Ge6SSe3Te2 in P3m1, ε_biax = +1% in the (0001) plane
functional: DFT (PBEsol)
remark: doubtful: the gap is so narrow that the bands may be inverted
electron band mass: 0.12 m₀

Cs3TaO4 in I-42m
functional: DD-RSH-CAM
theoretical Eg: 6.61 eV

Ir2PtCo2Mn3 in Fmm2
functional: r2SCAN meta-GGA
remark: not the ground state; doubtful: the cells may be in different spin or electronic states, so their differences needn't come from the stated change
heat of formation: -0.22 eV atom⁻¹

Sn2NiCu2Ag3 in R3m
functional: PET-OMat-S (machine-learned potential)
volume: 16.7 Å3/atom

SnPb2S3 in Pmmn, ε_biax = +1% in the (001) plane
functional: HSE06 hybrid DFT
volume: 27.3 Å3/atom

Al2Ga2N3As in P3m1
functional: r2SCAN meta-GGA
a: 3.329 Å
cell parameter along the c axis: 11.18 Å
D_calc: 4.804 g/cm3
average distance from each atom to its closest neighbor: 1.971 Å
minimum first-shell distance around As: 2.299 Å
maximum distance from As to its first-shell neighbors: 2.456 Å

AuScCd in P-62m
functional: DFT (PBEsol)
volume: 19.4 Å3/atom

BiAg2LiCl6 in R3
functional: DFT (PBEsol)
volume: 23.6 Å3/atom

C10H10O4S2 in P-1
functional: MGGAC
remark: doubtful
electron band mass: 1.74 m₀

NbHf2AlO8 in I-4m2
functional: mBJ
hole effective mass (harmonic mean over directions): 2.721 m₀

PbCs2Cl2At2 in I4/mmm
functional: PET-MAD-S 1.6 (machine-learned potential)
elastic tensor component C44: 6.02 GPa
polycrystalline Poisson's ratio ν (Hill average): 0.235

CuAuPtSc in Pmmm
functional: SevenNet-0 (machine-learned potential)
volume: 16.2 Å3/atom

CuRbSi2 in P4_2/mmc
functional: AM05
heat of formation: 0.70 eV atom⁻¹

Mn6SiGeC2 in I-42m, +3% biaxial strain in the (001) plane
functional: HSE06 hybrid DFT
remark: doubtful: it relaxed to a cell whose proportions differ from the given one's by over 8%
theoretical Eg: 0.00 eV

Au2AgCuBa4O8 in I4/mmm, under 7.5 GPa
functional: r2SCAN meta-GGA
theoretical Eg: 0.00 eV

TiS2 (titanium disulphide) in P6_3/mmc
functional: vdW-DF2
shear modulus (VRH average): 15.99 GPa
Hill Young's modulus EH: 42.07 GPa
relative energy (octahedral 1T polymorph taken as zero): 160.6 meV/atom
polycrystalline Poisson's ratio ν (Hill average): 0.316